Fᵢ migration in 3C-carborundum (1- charge state) was studied in CCSD(T) embedded in RPA+ (remark: At the lowest form or the saddle a carrier is only weakly bound, and spreads over much of the supercell; At the highest saddle the closed shell isn't the lowest electronic state; r2SCAN's value in the smaller cell, where this and the later corrections are taken, differs from the larger cell's by 0.34 eV; HSE06's gap at that k-point is only 0.24 eV in one structure, and the RPA is unsure at small gaps; HSE06's own value at that k-point differs by 0.45 eV from that with the cell's usual sampling, so the defect's levels disperse or its state differs; The program warned of excitonic_instability and gap_may_close; this method missed its lab check), where its migration barrier (in all three dimensions) equals 2.79 eV. Hfᵢ migration in zinc-blende boron nitride (2+ charge state) was studied in r²SCAN, where its migration barrier (in all three dimensions) equals 3.82 eV.